formula & case & method & remark & lower limit of log10(uptake rate on TiN(100) / uptake rate on Si$_{3}$N$_{4}$) at 350 °C & upper limit of log10 of the uptake rate on TiN(100) over that on Si$_{3}$N$_{4}$ at 350 °C \\
\hline
bare TiN(100) versus amorphous Si3N4 with 4.3 NH2 and 4.3 NH per nm² & initial uptake of RuO4 after the inhibitor pyrrole (100 Pa; a full layer wherever it stays), precursor at 10 Pa & transition-state theory on rev-vdW-DF2//r2SCAN+rVV10 (no better than guessing on published processes) & this method missed its lab check on sticking probabilities; first steps on ideal surfaces, not a film's selectivity; one patch of a glass that a learned potential made; the limits are for a further step that takes 1 s or no time; the slab has a lower form; this approach missed its lab check on selectivity; uptake on Si3N4 is rough; uptake on TiN(100) may be too high & 7.8 & 10.1 \\